Calculated properties

Formula  Symmetry  System  Method  Calculated VBM–CBM gap [eV]  expt.
Ca2CuSi  Fm-3m, no. 225  -  r²SCAN  0.0  -
Ga4SSe3Te2  R3m, no. 160  -  optB86b-vdW  0.0  -
AgF6GaTl2  P-3m1, no. 164  -  HISS  5.7  -
IrRuSi2  Pmn21, no. 31  -  HSE06  0.0  -
GaIn3S2Te2  Cm, no. 8  -  HSE06+D3(BJ)  1.3  -
WMo8  I4/mmm  +3.6% biaxial strain in the (100) plane, other dimensions held  vdW-DF-cx  0.0  -
AlSb  F-43m  at 2 GPa  optB88-vdW  1.3  AlSb (F-43m) at ambient pressure: band gap 1.6 eV (300 K)
BaCdP2Sr  Cmc21, no. 36  -  LDA+U  0.8  -